First-principles data

1. H2 adsorbed on an aluminum-terminated RuAl(100) slab precovered with 5.6 chlorine atoms per nm², periodic surface cell of 1.07 square nanometres: rev-vdW-DF2 (remark: this method missed its lab check on clean surfaces; the search may have missed a lower arrangement of the layer) adsorption energy (negative if bound) -0.19 eV, change in adsorption energy from the clean surface (positive if weaker) -0.14 eV
2. CH2CHCHC_ads on iridium (100): optB88-vdW//rev-vdW-DF2 (remark: the same calculation in rev-vdW-DF2 missed its lab check) formation energy (against CH4(g) and H2(g)) 3.07 eV
3. amorphous In-Zn mixed oxide with a molar In-to-Zn ratio of 1:1, Zn atom (neighbours O at 1.98, 1.99 and 2.08 Å; H at 1.62 Å; nearest metal Zn at 2.73 Å; 1.62 Å from the defect) at an O vacancy holding two H (charge 0; as two H on metals; the missing O was bonded to 2 In and 2 Zn; nearest metals Zn at 2.0 Å, In at 2.1 Å, Zn at 2.5 Å, In at 2.7 Å and In at 3.4 Å): r2SCAN ΔSCF (remark: not checked against measurements; a learned potential made the glass; the structure isn't a minimum in HSE06) core-level Zn 2p binding-energy shift (relative to its element's mean in the defect-free film) 0.14 eV
4. Si3H8(ad) → SiH3SiHSiH3(ad) + H(ad) on RuSi(110) (CsCl prototype, Ru/Si-terminated) with TMM precoverage 2.1 nm⁻², 0.97 nm² cell, tmm: trimethylenemethane: r2SCAN+rVV10//rev-vdW-DF2 (remark: not checked against measurements; an adsorbate has partly split; it may split as it lands; the surface itself rearranges; a bond is so stretched that an adsorbate may be little more than its pieces; the layer rearranges into a higher form than its reference, and a lower one may exist) reaction energy (each species adsorbed separately) 0.54 eV